m-zirconia, Mg_Zr-C_O pair, charge +1, spin 1/2, on the O site with 3 Zr at a mean 2.09 Å, about C1 symmetry, nucleus: O with 4 Zr at 2.14 to 2.33 Å, 2.62 Å from the atom with the most spin | DFT-HSE06 (remark: this charge is never the stable one) | ¹⁷O principal hyperfine coupling constant (smallest in magnitude): -7.02 MHz | ¹⁷O principal hyperfine coupling constant (middle by magnitude): -7.17 MHz | oxygen-17 hyperfine interaction tensor eigenvalue farthest from zero: -13.0 MHz | core-polarization contribution to the ¹⁷O isotropic hyperfine coupling constant: 1.11 MHz